DFT results

| compound | space group | case | theory | result |
|---|---|---|---|---|
| Sr2GaTaO6 | Fm-3m | - | HISS+SOC | calculated width of the largest electronic gap close to EF 6.314 eV; calculated HOMO-LUMO gap 6.314 eV |
| LuZnSn2 | P4/nmm | (100) surface, 6.4 Å film | hybrid DFT (HSE06) | electron work function 4.34 eV |